Calculated properties

Mg-doped monoclinic Hf0.5Zr0.5O2 (P21/c) with Mg on 3.12% of cation sites and charge-compensating vacancies on 1.56% of O sites, in-plane cell vectors of the polar phase's (111) plane scaled by -1% biaxial strain, own orientation of lowest energy, one special quasi-random Zr16Hf15MgO63 cell; r²SCAN+rVV10 (remark: not checked against measurements; the monoclinic phase is strongly distorted); mean strain-clamped static permittivity, electronic plus ionic 23.6; static out-of-plane κ at fixed strain, long axis ≈55° and twofold axis ≈55° from the film normal, normal within its acute angle 21.5; mean optical dielectric constant 4.66; lowest principal clamped static permittivity ε^S 16.2; intermediate principal static dielectric constant (strain-clamped) 22.1; maximum principal static dielectric constant, strain-clamped 32.5
Mo in place of one Co atom in the top plane of the ferromagnetic Co(0001) surface; BEEF-vdW on rescaled rev-vdW-DF2 geometries (remark: the same calculation in rev-vdW-DF2 missed its lab check on pure metals); energy to replace one cobalt atom with molybdenum, using solid molybdenum and ferromagnetic solid cobalt as reservoirs 0.97 eV; segregation energy ΔE_seg referenced to a like site 4.0 Å beneath the surface (negative values favour this site) 0.18 eV
bare Mo(110), ordered monolayer of the amine C10H6F17N (R-NH2 → RNH2*, R = 1H,1H,2H,2H-perfluorodecyl), 3.58 molecules per nm², 1 per cell; rev-vdW-DF2 (remark: this kind of calculation missed its lab check; such changes were mostly too negative); overlayer-induced change in work function ΔW -1.17 eV
gaseous pentacarbonyliron (Fe(CO)5), O atom (bonded to C; the lower in binding energy of 2 such; one of 3 alike), free molecule; PBEsol ΔSCF on r²SCAN+rVV10 geometries; binding energy Eb of the oxygen 1s level with respect to the vacuum level on a scale anchored to one measured peak 539.93 eV; O 1s chemical shift referenced to the oxygen atom bonded to 2 H in the free H2O molecule 0.03 eV